Simulation summary

At the r2SCAN level, the cesium sodium iridium hydride Cs2NaIrH6 in P-3m1 shows a mean atoms-in-molecules (AIM) charge on Cs of 0.81 e, a mean atoms-in-molecules (AIM) charge on Na of 0.83 e, a mean atoms-in-molecules (AIM) charge on Ir of 0.08 e and a mean atoms-in-molecules (AIM) charge on H of -0.42 e. According to r2SCAN, the nickel gold germanide NiAuGe2 in P-3m1 has a mean atoms-in-molecules (AIM) charge on Ni of -0.18 e, a mean atoms-in-molecules (AIM) charge on Au of -0.48 e and a mean atoms-in-molecules (AIM) charge on Ge of 0.33 e. According to r2SCAN+rVV10, the barium yttrium silver sulfide BaYAgS3 in C2/m has a mean atoms-in-molecules (AIM) charge on Ag of 0.37 e, a mean atoms-in-molecules (AIM) charge on Ba of 1.47 e, a mean atoms-in-molecules (AIM) charge on Y of 2.04 e and a mean atoms-in-molecules (AIM) charge on S of -1.29 e. According to r2SCAN, the actinium osmium oxide Ac2OsO6 in P2_1/c has a mean atoms-in-molecules (AIM) charge on Ac of 2.34 e, a mean atoms-in-molecules (AIM) charge on Os of 2.47 e and a mean atoms-in-molecules (AIM) charge on O of -1.19 e.